First-principles data

[Ag(C2H7NO)(OH)] in water (linear, singlet, ligand bound by 1 amine N, protonated at alcohol O; ligand, in any protonation state: ethanolamine) was studied in ωB97M-V/SMD//B3LYP-D4 with no outer waters, where its intrinsic atomic orbital charge on Ag equals 0.63 e, its intrinsic atomic orbital charge on the ethanolamine ligand equals 0.18 e, its intrinsic atomic orbital charge on the hydroxide ligand equals -0.80 e and its intrinsic atomic orbital charge on the most positive H equals 0.401 e.